Computed values

1. Fe₈Ni (I4/mmm): DFT (PBEsol) atomic volume 11.0 Å³/atom